With HSE06 hybrid DFT, we obtain for Al<sub>3</sub>Co<sub>6</sub>Y<sub>2</sub>B (P-6m2) (remark: doubtful) a net magnetic moment of 0.71 μB per atom.

Calculations on TlU<sub>2</sub>Se<sub>6</sub> (Immm) (+3.6% biaxial strain in (001), no Poisson relaxation) with DFT (PBEsol) (remark: doubtful: the k-mesh, or the interpolation on it, may be too coarse) yield a net magnetic moment of 0.39 μB per atom.

With HSE06 hybrid DFT, we obtain for CrS<sub>2</sub> (chromium disulfide) (I-42d) a net magnetic moment of 0.67 μB per atom.

With HSE06 hybrid DFT, we obtain for Co<sub>5</sub>IrSc<sub>6</sub> (Cmmm) (uniaxially strained by +1.5% along [001]) a net magnetic moment of 0.09 μB per atom.